formula  symmetry  case  lab value  method  remark  result
ZrPdGe  F-43m, cubic  at the lattice parameters of TiPdGe  -  r2SCAN meta-GGA  -  mean distance to the nearest neighbour 2.564 Å; mean distance from the Zr site to its 4 nearest neighbours 2.564 Å
MnRu2As  Fm-3m  -  -  PBEsol+DMFT  -  largest lasting moment of a d shell in the paramagnet 3.529 μB; largest instantaneous moment of a d shell 3.692 μB
HfV2S4Se2  P-3m1  -  -  r²SCAN+rVV10  -  bulk modulus 37 GPa
Hf3PtSe8  P-3m1, trigonal  -  -  rVV10  -  volume 25.0 Å³/atom
PdCu4Sn  F-43m, cubic  -  -  r2SCAN meta-GGA  -  resistivity at 300 K 20.2 μΩ cm
SnGeSiO6  P312, trigonal  -4.5% isotropic strain within the (0001) plane  -  DD-r²SCANH  -  theoretical smallest direct gap 6.720 eV
Ag3AlB8  P6/mmm  -  -  DFT (PBEsol)  -  volume 9.8 Å³/atom
ZrMoS3Te  P3m1  -  -  HSE06+D3(BJ)  -  volume 19.6 Å³/atom
Zr5Hg  P4/mmm, tetragonal  -  -  MACE-MPA-0 (machine-learned potential)  without LO-TO splitting  highest zone-center phonon 152 cm-1
Ca3BSbO3  P63/mmc, hexagonal  -  -  DFT (PBEsol)  -  bulk modulus 65 GPa
HgMg2S2Te  P3m1, trigonal  -  -  PET-MAD-S 1.6 (machine-learned potential)  -  shear modulus (Hill average) 16.80 GPa; Young's modulus (Hill average) 45.18 GPa; elastic constant C11 72.68 GPa; elastic constant C12 39.89 GPa; elastic constant C13 32.60 GPa; elastic constant C33 80.65 GPa
C5Sb4  R3c, rhombohedral  -  -  r²SCAN+D3(BJ)  -  volume 17.4 Å³/atom
Ga3AlP4  P-4m2  +1.5% biaxial strain in the (001) plane, other dimensions held  -  BEEF-vdW  -  theoretical band gap 1.57 eV
BaAu2Ga2  I4/mmm  +1.5% uniaxial strain along [001]  -  DFT (PBEsol)  -  lowest optical phonon at the zone centre (negative if imaginary) 58.61 cm⁻¹
Bi2Te3-type indium(III) telluride  -  uniaxial [11-20] strain of +3%  unstrained In2Te3 (F-43m): band gap 1.2 eV  rVV10  -  theoretical band gap 0.00 eV
VOs  Pm-3m, cubic  -  -  DFT-LDA  -  density of states within about 0.2 eV of the Fermi level 1.299 states/eV per atom; mean Fermi velocity 3.930 10⁵ m/s
HgGeS  P3m1  -  -  SCAN  doubtful: it includes the strain energy of another functional's geometry  formation energy -0.15 eV/atom
ZrCoNiSi2  I-4m2, tetragonal  uniaxial [001] strain of +2%  -  PET-OMat-S (machine-learned potential)  -  volume 13.7 Å³/atom
CsYS2  R-3m, rhombohedral  -  -  r2SCAN meta-GGA  without LO-TO splitting  highest zone-center phonon 273 cm-1
TiSiC2  R3m, rhombohedral  uniaxial [0001] strain of +0.5%  -  PET-OMat-S (machine-learned potential)  -  volume 12.0 Å³/atom
Ca6SnO8  Fm-3m, cubic  under an applied pressure of 1.5 GPa  -  DFT (PBEsol)  -  theoretical band gap 3.30 eV
ordered Ga0.5Al0.5N  P4/nmm, tetragonal  under an applied pressure of 2 GPa  -  rVV10  -  volume 9.2 Å³/atom
Ba2CoAl  R3m  -  -  DFT (PBEsol)  -  elastic Debye temperature 93.01 K
PbHgSn2Se4  Pmmm  -  -  TM  doubtful: it includes the strain energy of another functional's geometry  formation energy -0.38 eV/atom
SnGe7As8Se8  P2, monoclinic  -  -  DFT-LDA  -  volume 24.3 Å³/atom
SnHfSiGeO7  P1, triclinic  uniaxial [001] strain of -3.6%  -  HSE06 hybrid DFT  -  theoretical band gap 4.12 eV
AsP  P-3m1, trigonal  under an applied pressure of 2 GPa  -  LDA (VWN)  -  density of states within about 0.2 eV of the Fermi level 0.174 states/eV per atom; mean Fermi velocity 7.889 10⁵ m/s
L12 TiCo3  Pm-3m  +0.75% biaxial strain in the (001) plane  -  DFT (PBEsol)  -  theoretical band gap 0.00 eV
Ba3Br2Cl4  Amm2, orthorhombic  -  -  r2SCAN meta-GGA  -  highest zone-centre vibration of the computed cell 200.8 cm⁻¹; energy of mixing from BaBr2 and BaCl2 in the P-62m structure 35.89 meV/atom
In2Ga2BN5  I-4m2, tetragonal  -  -  r2SCAN meta-GGA  -  density 6.433 g/cm³; mean distance to the nearest neighbour 1.915 Å; lattice constant a 3.141 Å; lattice constant c 23.55 Å; mean distance from the N site to its first shell of neighbours 1.935 Å
HfMnPtRh  F-43m, cubic  -  -  DFT (PBEsol)  -  volume 15.7 Å³/atom
Sc2InGaN4  P2/m, monoclinic  +0.8% isotropic strain within the (001) plane  -  DFT (PBEsol)  -  energy relative to the unstrained cell 1.812 meV/atom; mean in-plane stress, positive in tension 3.578 GPa